{"formula": "bare Cu(111)", "case": "tricarbonyl(trimethylenemethane)ruthenium adsorbed on a full inhibitor layer of 1,2,4-triazole (bound by triazole → C2H2N3* + ½ H2; 5.4 per nm²), less one molecule per cell,, 1.48 nm² cell", "xc": "r²SCAN+rVV10", "remark": "the inhibitors move aside, over an unknown barrier", "shortest adsorbate–surface O–Cu distance (O of the adsorbate, Cu of the surface) [Å]": 3.25, "precursor Ru height above the top non-hydrogen atom of the undisturbed layer [Å]": 2.1, "net QTAIM (Bader) charge of the adsorbed species [e]": -0.01}
{"formula": "OH-covered Cu₂O(100) (5.6 bridging OH per nm²), a model for native Cu oxide", "case": "bis(acetylacetonato)dioxomolybdenum adsorbed, A = 1.43 nm² per cell", "xc": "r²SCAN+rVV10", "remark": "crowded by its periodic images", "shortest adsorbate–surface O–Cu distance (O of the adsorbate, Cu of the surface) [Å]": 2.10, "shortest adsorbate–surface O–H distance (O of the adsorbate, H of the surface) [Å]": 1.92, "max. Δd/d0 of the molecule's Mo-O bonds on adsorption [%]": 6, "net QTAIM (Bader) charge of the adsorbed species [e]": -0.46}